Computed values

Compound, Space group, Case, Functional, Remark, Isotropic hyperfine interaction with the ²⁹Si nucleus [MHz], Axial component b of the ²⁹Si hyperfine tensor (A∥ = a + 2b) [MHz]
diamond cubic Si, -, "F at an interstitial site next to substitutional Au, charge 0, spin 1, about Cs symmetry, nucleus: Si with 4 Si at 2.34 to 2.36 Å, 3.73 Å from the atom with the most spin, mean of 2 alike", HSE06, the ground state is unsure; the isotropic part lacks core polarization, -16.8, -2.50
beta-Si3N4, P63/m, "As on N's site, charge +1, spin 1/2, on the N site with 3 Si at a mean 1.73 Å, about C3h symmetry, nucleus: Si with 4 N at 1.72 to 1.74 Å, 3.98 Å from the atom with the most spin, mean of 6 alike", r2SCAN on HSE06 geometries, this charge is never the stable one; the isotropic part lacks core polarization, -0.79, -0.20
4H-SiC, -, "Ti on the Si site, 4H polytype, charge -1, spin 1/2, on the quasi-cubic site of Si, about C1 symmetry, nucleus: Si with 4 C at 1.83 to 1.90 Å, 3.15 Å from the atom with the most spin", r2SCAN on HSE06 geometries, not fully relaxed; sensitive to the k-mesh; the isotropic part lacks core polarization, -22.8, -1.20
α-quartz SiO2, "P3221, no. 154", "B at an interstitial site, charge +2, spin 1/2, about C1 symmetry, nucleus: Si with 4 O at 1.56 to 1.71 Å and 1 B at 2.33 Å, 2.33 Å from the atom with the most spin", HSE06, this charge is never the stable one; the isotropic part lacks core polarization, -9.91, -0.54
zinc-blende SiGe, -, "Si monovacancy next to C on the Si site, an ordered alloy, charge -1, spin 1/2, about Cs symmetry, nucleus: Si with 4 Ge at 2.40 to 2.41 Å, 2.41 Å from the atom with the most spin, mean of 2 alike", r2SCAN on HSE06 geometries, the ground state is unsure; may be spin-contaminated; the isotropic part lacks core polarization, -24.3, -5.80
sinoite (Si2N2O), -, "Si monovacancy next to an O antisite on the N site, charge 0, spin 1/2, about C1 symmetry, nucleus: Si with 1 O at 1.62 Å and 3 N at 1.70 to 1.89 Å, 3.08 Å from the atom with the most spin", HSE06, the isotropic part lacks core polarization, -26.3, -3.41